Computed values

[r2SCAN+rVV10] vertical SnSe₂/HfSeS heterostructure of monolayers: binding energy = 13.06 meV/Å², spacing = 3.382 Å, interface dipole = -0.026 eV